DFT results

Ag3AuLa2 (Pmm2, orthorhombic), pressure: 3 GPa | OFR2 | density of states within about 0.2 eV of the Fermi energy: 0.838 states/eV per atom
Ag5MgSr (I-4m2, tetragonal) | r2SCAN | density of states within about 0.2 eV of the Fermi energy: 0.368 states/eV per atom
PdTa2 (P4/nmm, tetragonal), applied [001]–[100] shear of +2.25% | HSEsol+SOC | density of states within about 0.2 eV of the Fermi energy: 0.642 states/eV per atom | E(ε) − E(0): 2.644 meV/atom | shear stress: 2.307 GPa
CuGeBiTe (R3m) | HSE12s | density of states within about 0.2 eV of the Fermi energy: 0.078 states/eV per atom
Sn3SiGe4 (R3m, rhombohedral) | r2SCAN | density of states within about 0.2 eV of the Fermi energy: 0.110 states/eV per atom
Ni2MoZrGe4 (P4mm, tetragonal) | LDA | density of states within about 0.2 eV of the Fermi energy: 0.715 states/eV per atom | largest local spin magnetic moment μ_spin: 0.000 μB
CoHfGe2 (P4/nmm, tetragonal), +4.5% equibiaxial strain in (110), other strain components zero | r2SCAN | density of states within about 0.2 eV of the Fermi energy: 0.474 states/eV per atom | E(ε) − E(0): 60.78 meV/atom | avg. in-plane stress (+ = tension): 12.40 GPa
AlCo3 (Fm-3m, cubic) | AM05 | density of states within about 0.2 eV of the Fermi energy: 1.253 states/eV per atom | mean Fermi velocity ⟨v_F⟩: 2.086 10⁵ m/s | spin polarization near E_F: -65.13 % | largest local spin magnetic moment μ_spin: 1.731 μB
CdLa2 (Cmcm) | HSEsol | density of states within about 0.2 eV of the Fermi energy: 0.878 states/eV per atom
AuTeH (P-1, triclinic) | SCAN | density of states within about 0.2 eV of the Fermi energy: 0.102 states/eV per atom
Ti2SSe2Te (P3m1, trigonal) | r²SCAN+rVV10+SOC | density of states within about 0.2 eV of the Fermi energy: 0.322 states/eV per atom
SrPd2Sn2 (I4/mmm) | r²SCAN+SOC | density of states within about 0.2 eV of the Fermi energy: 0.514 states/eV per atom